According to r2SCAN+rVV10 + transition-state theory with a kT/h prefactor, a Ge dangling bond (backed by three Ge) near the interface of GeO2 on Ge(111) (1.0 Å into the Ge from interface 1, total charge 0, reaction: Ge• + H2 → Ge-H + H) (remark: one path at one site in one model; the released atom ends up bonded, not free; may include a change elsewhere in the stack; not checked against measurements) has a log10(k_reverse [s⁻¹]) at 125 °C, incl. ZPE of 3.8 and a log10(k_reverse [s⁻¹]) at 400 °C, incl. ZPE of 7.8.